Simulation summary

## Cu2HgGeSeS3 (space group Cm)
hybrid DFT (HSE06) results
calculated minimum direct band gap: 0.94 eV

## monoclinic BeSiSbP (space group Cc, no. 9)
DFT (r2SCAN) results
density: 3.89 g/cc
decomposition energy (negative if stable): 63 meV/atom
E_coh: 3.77 eV/atom

## monoclinic ordered CuGaSe1.5S0.5 (space group C2, no. 5)
DFT (r2SCAN) results
E_form: -0.60 eV/atom

## orthorhombic CuNi3O6 (space group Cmmm, no. 65), (100)-oriented surface
DFT (r2SCAN) results
surface energy σ: 1.48 J/m2

## rhombohedral IGZO (space group R3m, no. 160), temperature: 300
DFT (PBEsol) results
phonon contribution to the thermal conductivity along c at 300 K (Peierls–Boltzmann equation, GGA-PBEsol): 16.41 W m-1 K-1

## orthorhombic LaPt (space group Cmcm, no. 63)
phonons alone in r²SCAN, at 300 K results
electron mean free path λ at 300 K (r2SCAN): 6.5 nm

## Pd6Ag2P (space group Fm-3m)
DFT (r2SCAN) results
E_form: -0.27 eV/atom

## orthorhombic Ca3Al (space group Pnma, no. 62)
DFT (r2SCAN) results
average volume per atom: 35.0 Å^3/atom

## B2 PdBe (space group Pm-3m, no. 221)
r²SCAN, with independent particles results
Im(ñ) of the film at 365 nm: 2.30
film refractive index at 365 nm: 1.91

## SmNbB4 (space group Cmmm), (010) surface
DFT (r2SCAN) results
work function φ: 3.10 eV

## chalcopyrite lithium gallium ditelluride
r²SCAN+rVV10 with the gap of HSE06, with independent particles results
highest principal refractive index n_max (λ → ∞): 2.62
oscillator energy in the single-oscillator model of refractive index dispersion: 4.7 eV

## trigonal YAlTeO6 (space group P-31c, no. 163)
DFT (r2SCAN) results
density: 5.28 g/cc
decomposition energy (negative if stable): -11 meV/atom
E_coh: 5.60 eV/atom

## tetragonal AcIr2In2 (space group I4/mmm, no. 139)
Meep, on r²SCAN+rVV10 results
WGP extinction ratio at 193 nm: 22.2 dB
transmittance of the wire-grid polariser at a wavelength of 193 nm: 29 %

## chalcopyrite ZnGeP2 (space group I-42d), (102) surface
DFT (r2SCAN) results
surface energy σ: 0.93 J/m2

## Gd4Te7 (space group P-42m), temperature: 300
Boltzmann equation in r²SCAN results
mean relative spectral width of the phonon modes at 300 K from Boltzmann transport theory at the r²SCAN level: 0.90 %
relative coherence contribution to the lattice thermal conductivity at 300 K (BTE, r2SCAN): 6.07 %

## tetragonal ReNi (space group P4/mmm, no. 123), (001)-oriented surface
DFT (r2SCAN) results
work function φ: 4.23 eV

## Hg2BeTe3 (space group Cc)
r²SCAN+rVV10 results
average volume per atom: 29.9 Å^3/atom

## PbCd6O8 (space group Fm-3m)
DFT (r2SCAN) results
density: 8.02 g/cc
decomposition energy (negative if stable): 27 meV/atom
E_coh: 3.32 eV/atom

## NpPd3 (space group Pm-3m), gap: HSE06
Meep, on r²SCAN results
best focus (BF) difference between two pitches on the photomask: 12.7 nm
contrast of the reticle's dense line/space pattern: 91.6 %

## Pb3V2O8 (space group C2)
hybrid DFT (HSE06) results
calculated minimum direct band gap: 4.21 eV
density: 6.80 g/cc
decomposition energy (negative if stable): -22 meV/atom

## trigonal Bi2Sn2Te5 (space group P-3m1, no. 164)
r²SCAN+rVV10 results
density: 7.11 g/cc
decomposition energy (negative if stable): 3 meV/atom
E_coh: 3.00 eV/atom

## Y4ZnS3 (space group I4/mmm)
DFT (r2SCAN) results
density: 4.86 g/cc
decomposition energy (negative if stable): 11 meV/atom
E_coh: 5.15 eV/atom
N(EF): 0.31 per eV per atom

## monoclinic stannic selenate (space group C2/c, no. 15), temperature: 300
HSE06+D3 results
HSE06 κph(300 K) along the crystallographic c axis from the Peierls–Boltzmann equation: 3.67 W m-1 K-1

## LaAl2Si2 (space group P-3m1)
DFT (r2SCAN) results
density: 3.80 g/cc
decomposition energy (negative if stable): -6 meV/atom
E_coh: 4.55 eV/atom
N(EF): 0.36 per eV per atom

## orthorhombic CaZn2 (space group Imma, no. 74), (121)-oriented surface
DFT (r2SCAN) results
work function φ: 3.34 eV

## monoclinic Ba7B4S13 (space group C2/c, no. 15)
AMSET (on r²SCAN's bands) results
photodiode electron mobility μn: 1.4 cm2/V·s
hole mobility in the photodiode: 0.3 cm2/V·s

## Co2MnGe (space group Fm-3m)
DFT (r2SCAN) results
average volume per atom: 11.5 Å^3/atom

## monoclinic NiCoS4 (space group P2_1/c, no. 14)
time-dependent r²SCAN results
main peak position of the TDDFT energy-loss function: 23.3 eV

## monoclinic GaAlTe3 (space group Cc, no. 9)
hybrid DFT (HSE06) results
average volume per atom: 32.3 Å^3/atom

## tetragonal Fe4Ni5 (space group I4/mmm, no. 139), j: 0.3, double counting: fixed, bands: r2scan, kelvin: 600
r²SCAN+DMFT at 600 K with J = 0.3 eV and a fixed double counting results
remark: with mostly assumed scattering
κel (DMFT, PM phase, T = 600 K): 32.3 W m-1 K-1

## tetragonal ScGeO (space group P4/nmm, no. 129)
DFT (r2SCAN) results
r2SCAN resistivity of a square wire of width 8 nm at 300 K, including any spin-orbit correction: 18.7 μΩ-cm
Drude momentum relaxation time of electrons at 300 K in r2SCAN, with any spin-orbit coupling correction included: 8.8 fs
phonon-limited resistivity at 77 K from the Ziman formula (r2SCAN, including any spin-orbit correction): 1.97 μΩ-cm
plasma frequency (r2SCAN, with any SOC correction): 6.59 eV
phonon-limited TCR at 300 K: 0.364 % per K
r2SCAN electrical resistivity anisotropy ratio (max/min, including any SOC correction): 70.63

## TiTa2Nb2 (space group C2/m), wavelength: 633, thickness: 10
DFT (PBEsol) results
spectrally averaged (400–700 nm) volume-normalised absorption of a small nanosphere in water: 14.8 μm² per μm³
spectrally averaged (700–1350 nm) volume-normalised absorption of a small nanosphere in water: 3.6 μm² per μm³
average interband ε2 from 800 to 2500 nm: 45.9